{"formula": "an intermediate of the gas-phase ligand exchange Ru(Me-amd)2(CO)2 + Si2H6 → RuH(Me-amd)(CO)2 + CH3NC(CH3)N(CH3)SiH2SiH3", "case": "singlet, with both the old and the new bonds; Me-amd: N,N'-dimethylacetamidinate", "xc": "PW6B95-D3(BJ)//ωB97X-D3(BJ)", "remark": "not checked against measurements", "298 K enthalpy referenced to the isolated reactants [kJ/mol]": -12.0}